Computed values

Q: What does HSE06@PBE give for neutral antisite carbon on the germanium sublattice (C_Ge) (site 1 of 3) in 6H-GeC (36 atoms/cell)?
A: The calculated width of the largest electronic gap close to E_F is 2.678 eV and the calculated occupied-unoccupied gap is 2.678 eV.

Q: What does PBE give for substitutional aluminum (Al_Sn) in white tin (Sn) (x_Al = 12.5%)?
A: The unit-cell parameter a is 5.860 Å, the c is 3.164 Å, the ⟨d⟩ from the doped site to its 6 NNs is 2.966 Å and the change in average atomic volume is -4.334 %.

Q: What does PBE give for WN (No. 194)?
A: The electronic DOS in a window of about ±0.4 eV centered on the Fermi energy is 0.409 states/eV per atom.

Task: estimate the CHGNet 0.3.0 (machine-learned potential) result for the CdZn2Te3(11-20) surface (No. 156) (d_slab = 6.7 Å).
Answer: γ_surf 0.07 J/m2

Q: What does HSE06@PBE give for the cubic Li3Sb(110) surface (d_slab = 4.6 Å)?
A: The VBM depth below vacuum is 3.67 eV.
Experimentally, Li3Sb (α, Na3As type, P63/mmc) has an ionisation energy of 3.9 eV (photoemissive threshold).

Q: What does optB88-vdW give for an atomically thin sheet of NbWS4 (No. 8) (2L)?
A: The electronic DOS in a window of about ±0.2 eV centered on the Fermi energy is 0.464 states/eV per atom.

Q: What does PBE give for the Cs2MoTlF6(110) surface (No. 225) (d_slab = 13.5 Å)?
A: The net magnetic moment μ is 0.30 Bohr magnetons per atom.

Task: estimate the PBEsol result for the (100) surface of NiPdSi2 (Pmn21) (6.8 Å film).
Answer: γ_surf 1.80 J/m2

Task: estimate the PBE result for the NbMoCN(11-20) surface (No. 156) (d_slab = 7.3 Å).
Answer: mean NN distance 2.084 Å, z_max − z_min of the slab's atomic positions 5.751 Å and minimum interatomic distance 2.011 Å

Task: estimate the PBE result for zinc substituting for indium (Zn_In) in zincblende InAs (substituted fraction x = 1/16).
Answer: unit-cell parameter a 6.153 Å, ⟨d⟩ from the doped site to its 4 NNs 2.509 Å and change in average atomic volume -1.663 %

Task: estimate the PBE result for magnesium substituting for indium (Mg_In) in a sheet of InGaSSe (substituted fraction x = 1/9).
Answer: energy of substitution -0.21 eV

Task: estimate the r2SCAN result for the AuCu3-type YIn3(111) surface (No. 221) (d_slab = 8.1 Å).
Answer: work function Φ 3.94 eV